reaction Rh(MeCp)(chd)* → Rh(chd)* + (MeCp)* on Rh(111) precovered with 5.7 NH per nm², 1.57 nm² cell, chd: 1,3-cyclohexadiene by rev-vdW-DF2 (remark: this method missed its lab check on clean surfaces' barriers; the barrier may be far too high, as the path may not begin at the reactant's lowest pose; DFT didn't follow the whole path) → activation barrier from the adsorbed reactant 1.51 eV, energy of the transition state relative to the gas-phase reactant 0.66 eV
conversion of adsorbed HCOOH to adsorbed HCOO plus adsorbed hydrogen on Ru(0001) covered beforehand by 1.3 DMPD per nm², 1.59 nm² cell, dmpd: 2,4-dimethylpentadienyl by RPBE//rev-vdW-DF2 → activation barrier from the adsorbed reactant 0.26 eV, reverse activation barrier from the separately adsorbed products 1.16 eV